Task: estimate the LAK on r2SCAN geometries result for an O atom (bonded to 2 In and 1 Ga at 1.80 to 2.23 Å) in amorphous ternary oxide containing indium and gallium in a mole ratio of 2 to 1 (non-defective cell, melt-quench realization 4) (remark: such values missed their lab check; a learned potential made the glass).
Answer: ¹⁷O quadrupolar coupling constant C_Q -4.74 MHz

Task: estimate the LAK on r2SCAN geometries result for an O atom (bonded to 2 In and 1 Ga; 2.52 Å from the defect) at an O vacancy holding one H (charge +1; as H on metal; the missing O was bonded to 2 In and 2 Ga; nearest metals Ga at 1.9 Å, Ga at 2.2 Å, In at 2.4 Å, In at 2.4 Å and Zn at 3.5 Å) in amorphous mixed oxide of indium, gallium and zinc in the atomic proportions 2:3:1 (remark: such values missed their lab check; a learned potential made the glass).
Answer: ¹⁷O quadrupolar coupling constant C_Q 4.97 MHz

Task: estimate the LAK on r2SCAN geometries result for an O atom (bonded to 1 Ga and 3 Zn; 2.90 Å from the defect) at interstitial H (charge -1; as a hydroxyl; nearest metals Zn at 2.4 Å, Zn at 2.4 Å, Ga at 2.5 Å, Zn at 2.9 Å and Zn at 3.1 Å) in amorphous ternary oxide containing gallium and zinc in a mole ratio of 1 to 2 (remark: such values missed their lab check; a learned potential made the glass; metals trap two of the electrons, and in HSE06 such forms are almost never as stable as charge +1; includes a lasting rearrangement of the glass; the sign means little, as η is near 1).
Answer: ¹⁷O quadrupolar coupling constant C_Q -2.95 MHz

Task: estimate the LAK on r2SCAN geometries result for an O atom (bonded to 1 In and 3 Zn; 2.95 Å from the defect) at interstitial H (charge -1; as H on metal; nearest metals Zn at 1.7 Å, Zn at 1.7 Å, Zn at 2.5 Å, Zn at 2.7 Å and In at 3.0 Å) in amorphous mixed oxide of indium, gallium and zinc in the atomic proportions 2:1:3 (remark: such values missed their lab check; a learned potential made the glass; usually not the lowest form at this charge; includes a lasting rearrangement of the glass).
Answer: ¹⁷O quadrupolar coupling constant C_Q 3.22 MHz

Q: What does LAK on r2SCAN geometries give for an O atom (bonded to 2 Ga and 1 Zn; 3.64 Å from the defect) at an O vacancy (charge +2; the missing O was bonded to 3 Ga; nearest metals Ga at 1.6 Å, Ga at 2.2 Å, Ga at 2.6 Å, Ga at 3.3 Å and Ga at 3.4 Å) in amorphous ternary oxide containing gallium and zinc in a mole ratio of 5 to 1 (remark: such values missed their lab check; a learned potential made the glass; includes a lasting rearrangement of the glass)?
A: The ¹⁷O quadrupolar coupling constant C_Q is 4.73 MHz.

Task: estimate the HSE06 on r2SCAN geometries result for an O atom (bonded to 1 In, 1 Ga and 1 Zn; 2.86 Å from the defect) at an O vacancy with one H 4.2 Å away (charge -1; as H on metal; the missing O was bonded to 2 In and 1 Zn; the metals nearest to the vacant site are In at 1.6 Å, In at 1.8 Å, Zn at 2.2 Å, Zn at 2.6 Å and In at 3.4 Å) in amorphous InGaZnO4 of low density (5.24 g/cm³) (remark: such values missed their lab check; a learned potential made the glass; metals trap two of the electrons, and in HSE06 such forms are almost never as stable as charge +1).
Answer: ¹⁷O quadrupolar coupling constant C_Q 5.10 MHz

Q: What does r2SCAN with semicore states give for an O atom (bonded to 3 Ga at 1.84 to 1.95 Å) (the higher in coupling of 2 such) in amorphous ternary oxide containing indium and gallium in a mole ratio of 1 to 5 (non-defective cell, melt-quench realization 7) (remark: such values missed their lab check; a learned potential made the glass)?
A: The ¹⁷O quadrupolar coupling constant C_Q is 5.40 MHz.

Q: What does HSE06 on r2SCAN geometries give for an O atom (bonded to 1 In and 2 Ga; 3.89 Å from the defect) at an O vacancy with one H 3.9 Å away (charge -1; as H on metal; the missing O was bonded to 2 Ga and 1 Zn; the metals nearest to the vacant site are Ga at 1.3 Å, Ga at 2.1 Å, In at 2.1 Å, Ga at 3.3 Å and Ga at 3.4 Å) in amorphous mixed oxide of indium, gallium and zinc in the atomic proportions 1:2:1 (remark: such values missed their lab check; a learned potential made the glass; metals trap two of the electrons, and in HSE06 such forms are almost never as stable as charge +1; the sign means little, as η is near 1)?
A: The ¹⁷O quadrupolar coupling constant C_Q is 5.55 MHz.

Task: estimate the LAK on r2SCAN geometries result for an O atom (bonded to 2 In and 1 Zn at 1.94 to 2.21 Å) in amorphous ternary oxide containing indium and zinc in a mole ratio of 1 to 1 (non-defective cell, melt-quench realization 6) (remark: such values missed their lab check; a learned potential made the glass).
Answer: ¹⁷O quadrupolar coupling constant C_Q 3.89 MHz

Q: What does HSE06 on r2SCAN geometries give for an O atom (bonded to 4 Zn; 2.72 Å from the defect) at an O vacancy holding two H (charge 0; as two H on metals; the missing O was bonded to 4 Zn; nearest metals Zn at 1.7 Å, Zn at 2.0 Å, Zn at 2.1 Å, Zn at 2.6 Å and In at 3.1 Å) in amorphous ternary oxide containing indium and zinc in a mole ratio of 1 to 5 (remark: such values missed their lab check; a learned potential made the glass)?
A: The ¹⁷O quadrupolar coupling constant C_Q is -2.18 MHz.

Q: What does HSE06 on r2SCAN geometries give for an O atom (bonded to 2 In and 1 Zn; 3.12 Å from the defect) at an O vacancy holding two H (charge +2; as one H on metal and a hydroxyl; the missing O was bonded to 4 In; nearest metals In at 2.1 Å, In at 2.3 Å, In at 2.3 Å, In at 2.6 Å and Ga at 3.5 Å) in amorphous In-Ga-Zn oxide (In:Ga:Zn = 3:1:2) (remark: such values missed their lab check; a learned potential made the glass)?
A: The ¹⁷O quadrupolar coupling constant C_Q is 4.91 MHz.

Task: estimate the r2SCAN result for an O atom (bonded to 1 Ga and 2 Zn; 2.37 Å from the defect) at an O vacancy (charge +2; the missing O was bonded to 2 Ga and 2 Zn; nearest metals Ga at 1.8 Å, Ga at 2.0 Å, Zn at 2.1 Å, Zn at 2.6 Å and Zn at 3.4 Å) in amorphous Ga-Zn oxide (Ga:Zn = 1:1) (remark: such values missed their lab check; a learned potential made the glass).
Answer: ¹⁷O quadrupolar coupling constant C_Q 5.04 MHz and asymmetry η_Q of the quadrupole coupling tensor 0.20

Q: What does LAK on r2SCAN geometries give for an O atom (neighbours Ga at 1.92 Å (which has 5 O), In at 2.11 Å (5 O), In at 2.23 Å (6 O), In at 2.40 Å (4 O); 2.73 Å from the defect) at an O vacancy (charge 0; the missing O was bonded to 2 In and 1 Ga; nearest metals Ga at 1.6 Å, In at 2.0 Å, In at 2.3 Å, In at 3.6 Å and In at 3.7 Å) in amorphous ternary oxide containing indium and gallium in a mole ratio of 1 to 1 (remark: such values missed their lab check; a learned potential made the glass)?
A: The ¹⁷O quadrupolar coupling constant C_Q is -2.14 MHz and the asymmetry η_Q of the quadrupole coupling tensor is 0.16.

Task: estimate the LAK on r2SCAN geometries result for an O atom (bonded to 3 In; 2.98 Å from the defect) at interstitial H (charge -1; as H on metal; nearest metals In at 1.9 Å, In at 2.0 Å, In at 2.9 Å, Zn at 3.1 Å and Zn at 3.4 Å) in amorphous ternary oxide containing indium and zinc in a mole ratio of 5 to 1 (remark: such values missed their lab check; a learned potential made the glass; usually not the lowest form at this charge).
Answer: ¹⁷O quadrupolar coupling constant C_Q 4.91 MHz

Task: estimate the HSE06 on r2SCAN geometries result for an O atom (bonded to 3 In and 1 Ga; 2.75 Å from the defect) at interstitial H (charge +1; as a hydroxyl; nearest metals In at 2.5 Å, In at 2.6 Å, In at 2.6 Å, In at 2.7 Å and Ga at 2.8 Å) in amorphous mixed oxide of indium, gallium and zinc in the atomic proportions 4:1:1 (remark: such values missed their lab check; a learned potential made the glass).
Answer: ¹⁷O quadrupolar coupling constant C_Q -2.33 MHz

Task: estimate the r2SCAN result for an O atom (bonded to 3 In and 1 Zn; 2.68 Å from the defect) at an O vacancy (charge 0; the missing O was bonded to 2 In and 1 Ga; nearest metals In at 1.7 Å, In at 1.9 Å, Ga at 2.6 Å, Ga at 3.1 Å and Ga at 3.4 Å) in amorphous mixed oxide of indium, gallium and zinc in the atomic proportions 3:2:1 (remark: such values missed their lab check; a learned potential made the glass).
Answer: ¹⁷O quadrupolar coupling constant C_Q -2.23 MHz and asymmetry η_Q of the quadrupole coupling tensor 0.55